First-principles data

- dissociative ionization of gas-phase RuF2(CO) by electron impact to give RuF(CO)⁺ + F + 2e⁻: r2SCAN-D4//ωB97X-D3(BJ) (remark: not checked against measurements; a ground state's spin is unsure) thermochemical threshold E_th(0 K) 13.25 eV
- the gas-phase dissociative ionization e⁻ + nacnac → CH3NC(CH3)CHC(CH3)NCH2 + H⁺ + 2 e⁻, parent molecule: the neutral radical of the N,N'-dimethyl-2,4-pentanediiminato ligand: ωB97M-V//ωB97X-D3(BJ) (remark: not checked against measurements) thermochemical threshold E_th(0 K) 15.51 eV
- the gas-phase dissociative electron attachment e⁻ + AsO2(OH) → AsO2⁻ + OH: r2SCAN-D4//ωB97X-D3(BJ) (remark: not checked against measurements) thermochemical threshold E_th(0 K) -0.30 eV
- the gas-phase ion-pair formation e⁻ + As(SiH3)2 → As(SiH3)⁻ + SiH3⁺ + e⁻: ωB97M-V//ωB97X-D3(BJ) (remark: not checked against measurements) thermochemical threshold E_th(0 K) 9.10 eV
- dissociative electron attachment to gas-phase ZrH4 yielding H⁻ and ZrH3: B2GP-PLYP-D3(BJ)//ωB97X-D3(BJ) (remark: not checked against measurements) thermochemical threshold E_th(0 K) 2.49 eV
- the gas-phase dissociative electron attachment e⁻ + MoCpH2 → MoH2⁻ + Cp: ωB97M-V//ωB97X-D3(BJ) (remark: not checked against measurements) thermochemical threshold E_th(0 K) 2.48 eV
- gas-phase ion-pair formation e⁻ + GeH3Et → GeH2Et⁺ + H⁻ + e⁻: B2GP-PLYP-D3(BJ)//ωB97X-D3(BJ) (remark: not checked against measurements) thermochemical threshold E_th(0 K) 10.15 eV
- gas-phase ion-pair formation e⁻ + Hmmp → CH3OCHC(CH3)2OH⁺ + H⁻ + e⁻, parent molecule: 1-methoxy-2-methyl-2-propanol: PBE0-D3(BJ)//ωB97X-D3(BJ) (remark: not checked against measurements) thermochemical threshold E_th(0 K) 9.69 eV